r²SCANh run on La₃₂PN₃₁ (Pm3̄m, cubic) finished: calculated band gap = 0.77 eV